Mo$_2$S$_2$SeTe (P3m1, No. 156), phosphorus on the selenium site (PSe), 1 in every 4 substituted / PBE+D3(BJ) / a: 3.254 angstrom / cell parameter along the c axis: 12.48 angstrom / avg. dopant–NN distance (3 neighbors): 2.379 angstrom / relative variation of the volume per atom: -1.333 %